## amorphous SiO2 with 4.1 OH per nm², band of the antisymmetric C-H stretch of CH3 bonded to C (4 modes per cell) at the reacting site before the step O-H* + (O)2Hf(NEtMe)2* → (O)3Hf(NEtMe)* + HNEtMe (earlier: Hf(NEtMe)4 binds at O-H and loses NEtMe as HNEtMe, then the grafted group loses NEtMe as HNEtMe to another O-H), 1.5 nm² cell
PBEsol results
remark: not checked against measurements; one small patch, and a learned potential made the glass
integrated IR absorption intensity per cell, polarised along the surface normal: 3.8 km/mol